Calculated properties

crystal	symmetry	system	theory	remark	result
MgLa2O4	Imma	-	DFT (PBEsol)	-	Hill-averaged shear modulus G_H 45.61 GPa; Young's modulus (Voigt–Reuss–Hill average) 117.8 GPa; Poisson's ratio (Voigt–Reuss–Hill average) 0.291; polycrystalline longitudinal sound velocity 5.260 km s⁻¹; transverse elastic wave velocity in the polycrystal 2.855 km s⁻¹
Cd2Zn2S3Se	Cmm2	-	hybrid DFT (HSE06)	-	a-axis length 8.027 Å; b-axis lattice constant 8.076 Å; c-axis length 5.773 Å; mass density 4.710 g/cm3; average nearest-neighbor distance ⟨d_NN⟩ 2.428 Å; mean interatomic distance between cadmium and its 4 nearest neighbouring atoms 2.559 Å
InAlBAs3	Pmn21	-	DFT (PBEsol)	-	Hill-averaged shear modulus G_H 44.01 GPa; Young's modulus (Voigt–Reuss–Hill average) 110.7 GPa; Poisson's ratio (Voigt–Reuss–Hill average) 0.258; H_V (empirical estimate) 6.645 GPa; polycrystalline longitudinal sound velocity 5.189 km s⁻¹
InGaAlSb3	Cmc21	-	PET-MAD-S 1.6 (machine-learned potential)	without LO-TO splitting	top zone-centre optical mode 312 cm-1
V5Ga	Cmmm	-	DFT (PBEsol)	-	electronic density of states near the Fermi level (within about 0.2 eV) 1.019 states/eV per atom; Hill-averaged shear modulus G_H 61.35 GPa; Young's modulus (Voigt–Reuss–Hill average) 165.8 GPa; Poisson's ratio (Voigt–Reuss–Hill average) 0.351; polycrystalline longitudinal sound velocity 6.250 km s⁻¹; transverse elastic wave velocity in the polycrystal 2.993 km s⁻¹
AgCu2PS4	Pmn21	uniaxial [010] strain of +0.8%	DFT (r2SCAN)	-	volume 18.5 Å³/atom
gamma-TiCu	-	[100], [001] shear strain component = +3%	HISS	-	calculated electronic band gap 0.00 eV
Cd3HgZn3S7	R3m	-	DFT (r2SCAN)	-	volume 22.9 Å³/atom
CuGa3P2Te2	P-4m2	-	DFT (PBEsol)	doubtful: the gap is so narrow that the bands may be inverted	electron band mass 0.08 m_0
MnP-type WP	Pnma	uniaxial [100] strain of +1%	DFT (r2SCAN)	-	electronic density of states near the Fermi level (within about 0.2 eV) 0.371 states/eV per atom; elastic strain energy 1.058 meV/atom; uniaxial stress (+ tensile, − compressive) 2.326 GPa
Ti2Sn	I4/mmm	using the Hf2Sn cell parameters	hybrid DFT (HSE06)	-	lowest q = 0 optical phonon frequency ν_opt (minus sign if imaginary) 120.1 cm-1
K2PbF2Cl2	I4/mmm	-	DFT (PBEsol)	-	K_0 26 GPa
SrCu2Al9	P6/mmm	-	r2SCAN+rVV10	-	electronic density of states near the Fermi level (within about 0.4 eV) 0.381 states/eV per atom
CsCuF5	Immm	-	HISS	-	electronic density of states near the Fermi level (within about 0.2 eV) 0.065 states/eV per atom
Ag2ZnGa2	P-3m1	-	MACE-MPA-0 (machine-learned potential)	-	C44 6.36 GPa; Poisson's ratio (Voigt–Reuss–Hill average) 0.406; polycrystalline longitudinal sound velocity 3.272 km s⁻¹; transverse elastic wave velocity in the polycrystal 1.299 km s⁻¹; Debye temperature from elastic constants 164.8 K
MgGeAs2	Pna21	-	DD-RSH-CAM	-	calculated electronic band gap 1.67 eV